| Compound | Symmetry | Functional | Atomic volume [Å³/atom] |
|---|---|---|---|
| Zr3ON3I | Cmcm | r²SCAN | 15.8 |